LAK with a full core hole on r²SCAN geometries gives an O atom (neighbours Ga at 1.90 Å (which has 5 O), Ga at 1.99 Å (5 O), In at 2.22 Å (6 O), In at 2.37 Å (6 O)) in a-InGaZnO (In:Ga:Zn = 2:3:1) (defect-free, quenched sample 2, 1 eV broadening, energy scale calibrated to ZnO's measured peak) (remark: not checked against measurements; a learned potential made the glass) an absolute height of the 1st of 3 peaks in the oxygen K-edge absorption spectrum of 1.71 Mb, an O K-edge XAS intensity at the top of peak 2 of 3 (as a cross section) of 0.66 Mb and an O K-edge XAS peak height (absolute cross section, 3rd of 3 peaks) of 0.66 Mb.
r²SCAN ΔSCF on r²SCAN+rVV10 geometries gives a Si atom (in C3H9Si; bonded to 3 C, and to O of the surface) of reacted SiMe3F (split into C3H9Si (on O) and F (on Zr)) on clean (-111) face of ZrO2 in the monoclinic phase (coverage 0.75 per nm²) (remark: not checked against measurements; other products may be lower) a core-level Si 2p3/2 binding-energy shift (relative to Si bonded to F and 3 C in gaseous SiMe3F) of -1.11 eV, an initial-state part of the Si 2p3/2 shift (relative to Si bonded to F and 3 C in gaseous SiMe3F) of 0.26 eV and a final-state (screening) part of the Si 2p3/2 shift (relative to Si bonded to F and 3 C in gaseous SiMe3F) of -1.37 eV.
HSE06 gives Si_2O≡Si dangling bond near the Si(001)/Al2O3 interface (0.6 Å into the Si from interface 1, the upper (001) face of Si against Al2O3, total charge 0, reaction: Si-H → bare Si + H on a nearby anion) (remark: one path at one site in one model; this method missed its lab check) a forward barrier height of 1.97 eV.
r²SCAN ΔSCF on r²SCAN+rVV10 geometries predicts that a C atom (in C4F5; bonded to 2 F and C; C-F 1.32 Å, C-C 1.33 Å) of reacted hexafluorobutadiene (split into C4F5 (on O) and F (on Hf)) on aminated monoclinic HfO2(001) slab with 3.8 NH2 and 3.8 OH per nm², both in bridge sites (coverage 0.95 per nm²) (remark: not checked against measurements; the surface is metastable, as it has a lower form; other products may be lower) has a C 1s chemical shift in the initial-state approximation, referenced to carbon bonded to 2 F and one C in the free C4F6 molecule of -1.13 eV.
HSE06 gives As_Si-Mg_Si in α-quartz SiO2 (space group P3_221, No. 154) (in its lowest form at each charge) (remark: the supercell may bias an open shell's anisotropy; not checked against measurements) a thermodynamic transition level ε(0/-1) relative to the valence band maximum at a hydrostatic volumetric strain of -1.5% of 2.145 eV, a thermodynamic transition level ε(0/-1) relative to the valence band maximum at a hydrostatic volumetric strain of +1.5% of 2.197 eV, a CTL (0/-1) referenced to the valence band edge, -2% in-plane biaxial strain on (001) of 2.075 eV, a CTL (0/-1) referenced to the valence band edge, +2% in-plane biaxial strain on (001) of 2.268 eV, an ε(0/-1) − E_VBM for the lowest-energy orientation under [100] uniaxial stress at -1% strain of 2.169 eV and an ε(0/-1) − E_VBM for the lowest-energy orientation under [100] uniaxial stress at +1% strain of 2.207 eV.
binary-encounter-Bethe (BEB) theory on G0W0 levels//ωB97X-D3(BJ) gives gaseous InH2Cl (name: chlorodihydridoindium) (remark: not checked against measurements) a total ionization cross section at an incident electron energy of 100 eV of 8.38 Å², a total ionization cross section at an incident electron energy of 200 eV of 6.70 Å², a total ionization cross section at an incident electron energy of 500 eV of 4.03 Å² and a total ionization cross section at an incident electron energy of 1000 eV of 2.48 Å².
HSE06 on r²SCAN geometries gives an O atom (bonded to 3 Ga; 3.04 Å from the defect) at interstitial H (charge +1; as a hydroxyl; nearest metals Ga at 2.3 Å, Ga at 2.3 Å, Ga at 2.5 Å, Ga at 3.3 Å and Ga at 3.3 Å) in a-GaZnO (Ga:Zn = 5:1) (remark: such values missed their lab check; a learned potential made the glass) a C_Q (e²qQ/h) of ¹⁷O of 5.58 MHz.
RPBE at r²SCAN's lattice gives Ga on Zn's site next to Na on Zn's site in wurtzite ZnO (space group P63mc) (charge 0, C1 symmetry, local vibrational mode: the highest of 3 found about its light atoms, mostly of atoms other than the defect's Na) (remark: its lab check passed, but had no case like this; the defect has a further local mode, which wasn't calculated) a mode frequency (harmonic) of 657 cm⁻¹.
ωB97M-V/C-PCM//B3LYP-D4 gives the oxidation of the germanium model compound Ge(GeH3)2(OH)–GeH3 at its Ge–Ge bond by the ClO⁻ anion in water (3 further explicit waters, etchant at 1 mol/L, an alternative to the lowest path found, multistep oxidation) (remark: this method missed its lab check; rough, as a constrained structure stands in for a saddle; only the oxidant's O transfer was searched, and its Cl transfer may be much faster; ωB97M-V's barriers for Ge and SiGe are far above those from measured etch rates) a Gibbs energy of activation at 25 °C taken as the largest increase from the reactants or any preceding minimum of 84.0 kJ mol⁻¹.
transition-state theory on PBEsol with r²SCAN+rVV10's prefactor gives a single Fe adatom on Cu(110) (remark: the same calculation in r2SCAN+rVV10 missed its lab check on barriers; the adatom is metastable, as it's lower once it enters or rearranges the surface) a rate constant k_hop(25 °C) per path, easiest direction of 5.7e+06 s⁻¹, a rate constant k_hop(100 °C) per path, easiest direction of 8e+07 s⁻¹, a rate constant k_hop(250 °C) per path, easiest direction of 1.6e+09 s⁻¹ and a rate constant k_hop(400 °C) per path, easiest direction of 8.8e+09 s⁻¹.
r2SCAN predicts that a free-standing 3.01 nm thick (11-20) film of Os (space group P63/mmc) (22 atomic layers, 300 K, current along [0001], by projection on atomic spheres) (remark: magnetic here, unlike the bulk, perhaps spuriously; functionals differ widely on its moments) has a fraction of the ballistic conductance carried by layer 7 from the top of 4.3 %, a fraction of the ballistic conductance carried by layer 8 from the top of 4.4 %, a fraction of the ballistic conductance carried by layer 9 from the top of 4.5 %, a fraction of the ballistic conductance carried by layer 10 from the top of 4.4 % and a fraction of the ballistic conductance carried by layer 11 from the top of 4.6 %.
r²SCAN+rVV10 gives HfO2 (Pbcn, SG 60) with lanthanum at 6.25% of cation sites, charge neutrality being kept by oxygen vacancies at 1.56% of oxygen sites (clamped to the polar phase's (001) plane at -1% biaxial strain, in its own lowest orientation, one quasi-random Hf30La2O63 cell) a cell volume per cation of 36.57 Å³ and a σ∥ (mean in-plane stress, tensile positive) of 0.6 GPa.
PBEsol ΔSCF on r²SCAN geometries predicts that the Ru_i defect in wurtzite GaN (space group P6_3mc, No. 186) (charge 0, atom: Ru with 3 N at 1.82 to 2.25 Å and 6 Ga at 2.25 to 2.73 Å, part of the defect) (remark: such values missed their lab check, which had only other elements; the ground state's spin is unsure) has a Ru 3d BE shift referenced to the ruthenium-on-gallium defect with charge +1 of -2.76 eV.
r2SCAN gives the N_i defect in wurtzite AlN (charge +3, Cs symmetry) a length of the defect's N-N bond of 1.129 Å and a net integrated spin magnetization of 0 Bohr magnetons.
PBEsol predicts that Ru (space group Fm-3m, No. 225) (under a constant hydrostatic pressure of 8 GPa) has a lattice parameter along the a axis of 3.741 Å.
ωB97M-V//r²SCAN+rVV10 gives the etch step (*Ge)3GeCl + HF(g) → (*Ge)2GeClF + *GeH (HF breaking the Ge-Ge back bond) on Ge(111) with a full layer of H, one on each top Ge atom (1.25 nm² cell) (remark: not checked against measurements) a ΔE_ads before reaction (negative if bound) of -0.27 eV and a reaction energy with the separated reactants as the zero of energy of 0.57 eV.